Calculated properties

Calculations on one H atom on free-standing monolayer h-BN with a divacancy with rev-vdW-DF2 on r2SCAN+rVV10 geometries (remark: r2SCAN+rVV10 missed the one such barrier measured; partly strain, at r2SCAN+rVV10's lattice constant) yield an ETS for permeation (relative to the free atom) of -4.50 eV, an energy relative to ½ H2 (at the transition state for passing through) of -2.08 eV and an energy relative to an adatom on the pristine sheet (at the transition state for passing through) of -4.43 eV. Calculations on single Au atom on free-standing monolayer 1H-WS2 with a single W vacancy with r2SCAN+rVV10 (remark: this method missed its lab check; may not be converged) yield an energy at the penetration transition state, referenced to the free atom of -3.55 eV, a ΔETS for passing through the sheet (ref. bulk Au) of 0.27 eV and an energy at the through-sheet saddle point with respect to an adatom on the defect-free sheet of -2.58 eV. With RPBE on r2SCAN+rVV10 geometries, we obtain for one chromium atom on an unsupported, defect-free monolayer of 1T-ZrS2 (remark: the same calculation in r2SCAN+rVV10 missed its lab check; may not be converged) an energy at the penetration transition state, referenced to the free atom of 0.07 eV. Calculations on isolated Al atom on defective free-standing ML 1T-PtS2 (one V_S, upper S sublayer) with rev-vdW-DF2 on r2SCAN+rVV10 geometries (remark: the same calculation in r2SCAN+rVV10 missed its lab check; may not be converged) yield an energy at the penetration transition state, referenced to the free atom of -1.43 eV and an energy at the through-sheet saddle point with respect to an adatom on the defect-free sheet of 0.30 eV. Calculations on one Ti atom on free-standing graphene with a divacancy whose 4 rim atoms are replaced by O with rev-vdW-DF2 on r2SCAN+rVV10 geometries (remark: the same calculation in r2SCAN+rVV10 missed its lab check) yield an energy at the penetration transition state, referenced to the free atom of -1.98 eV and an energy at the through-sheet saddle point with respect to an adatom on the defect-free sheet of -0.21 eV. With HSE06+rVV10 on r2SCAN+rVV10 geometries, we obtain for one Ti atom on free-standing monolayer 1T-TiS2 with one S vacancy in the upper face (remark: the same calculation in r2SCAN+rVV10 missed its lab check) an energy at the penetration transition state, referenced to the free atom of -3.46 eV and an energy at the through-sheet saddle point with respect to an adatom on the defect-free sheet of 1.38 eV. Calculations on one Na atom on unsupported 1T-PtSe2 monolayer with one missing Pt atom with HSE06+rVV10 on r2SCAN+rVV10 geometries (remark: the same calculation in r2SCAN+rVV10 missed its lab check) yield an energy at the penetration transition state, referenced to the free atom of -1.42 eV and an energy at the through-sheet saddle point with respect to an adatom on the defect-free sheet of 0.19 eV. Calculations on one W adatom on unsupported graphene with a divacancy whose 4 edge carbons are replaced in alternation by N and O with RPBE on r2SCAN+rVV10 geometries (remark: the same calculation in r2SCAN+rVV10 missed its lab check) yield an energy at the penetration transition state, referenced to the free atom of -2.00 eV and an energy at the through-sheet saddle point with respect to an adatom on the defect-free sheet of -1.95 eV. With rev-vdW-DF2 on r2SCAN+rVV10 geometries, we obtain for lone Nb atom on a substrate-free h-BN monolayer having a single vacancy at an N site (remark: the same calculation in r2SCAN+rVV10 missed its lab check) an energy at the penetration transition state, referenced to the free atom of -1.56 eV and an energy at the through-sheet saddle point with respect to an adatom on the defect-free sheet of -0.53 eV. With rev-vdW-DF2 on r2SCAN+rVV10 geometries, we obtain for lone Hf atom on a substrate-free pristine 1H-WS2 single layer (remark: the same calculation in r2SCAN+rVV10 missed its lab check) an energy at the penetration transition state, referenced to the free atom of 1.23 eV. Calculations on Ru (single atom) / free-standing 1L h-BN with divacancy with HSE06+rVV10 on r2SCAN+rVV10 geometries (remark: the same calculation in r2SCAN+rVV10 missed its lab check; the saddle is unconfirmed) yield an energy at the penetration transition state, referenced to the free atom of -7.19 eV and an energy at the through-sheet saddle point with respect to an adatom on the defect-free sheet of -6.39 eV. With RPBE on r2SCAN+rVV10 geometries, we obtain for one Ta atom on unsupported 1T-PtSe2 monolayer with one missing Pt atom (remark: the same calculation in r2SCAN+rVV10 missed its lab check; may not be converged; the atom pulls one of the sheet's from its place) an energy at the penetration transition state, referenced to the free atom of -7.30 eV.